Computed values

- monoclinic SrAs<sub>2</sub>O<sub>4</sub> in C2, no. 5: r2SCAN+rVV10 shortest As–O bond length 1.72 Å, shortest Sr–O bond length 2.44 Å
- tetragonal Pt<sub>6</sub>GaSb in P4/mmm, no. 123: DFT-r2SCAN shortest Pt–Ga bond length 2.76 Å, Pt–Pt nearest-neighbor distance 2.76 Å, shortest Pt–Sb bond length 2.82 Å
- La(SeH)2Cl in P21/m: DFT-r2SCAN shortest H–Se bond length 1.46 Å, shortest La–Cl bond length 2.98 Å
- Cs3As5O9 in P31m: DFT-r2SCAN shortest As–O bond length 1.68 Å, shortest Cs–O bond length 3.04 Å